## zinc-blende InP (F-43m), Os on In's site, charge +1, atom: P with 1 Os at 2.27 Å and 3 In at 2.64 Å, 2.3 Å from the defect
HSE06 ΔSCF on r²SCAN geometries results
remark: such values missed their lab check, which had only other elements; one k-point can split like atoms by about 0.3 eV
P 2p XPS chemical shift relative to the defect-free host: 0.68 eV